PBEsol on r2SCAN+rVV10 geometries run on free-standing (011) slab of polar orthorhombic (Pca21) Hf0.5Zr0.5O2 with 8 cation layers, polar axis c, Hf and Zr in alternate planes, at -3% biaxial strain, bare (remark: not checked against measurements) finished: energy of the equally strained crystal that it was cut from relative to the bulk monoclinic (P21/c) phase without strain = 121.2 meV per cation